| Crystal | Symmetry | Case | Functional | Remark | ²⁷Al CQ [MHz] | Spin-up minus spin-down electron count in the atom's Voronoi cell [electrons] |
|---|---|---|---|---|---|---|
| 2H-AlN | - | Y on the Al site paired with a native N interstitial (Y_{Al}–N_{i}), charge +2, spin 1/2, about C1 symmetry, nucleus: Al with 4 N at 1.83 to 2.00 Å, 2.49 Å from the atom with the most spin | r²SCAN on HSE06 geometries | - | 21.4 | 0.018 |
| theta-Al2O3 | C2/m | oxygen divacancy (V_{O}–V_{O}), charge +1, spin 1/2, on the O site with 3 Al at a mean 1.83 Å and the O site with 3 Al at a mean 1.79 Å, about C1 symmetry, nucleus: Al with 5 O at 1.83 to 1.96 Å, 3.23 Å from the atom with the most spin | PBEsol on HSE06 geometries | this charge is never the stable one | 6.99 | 0.051 |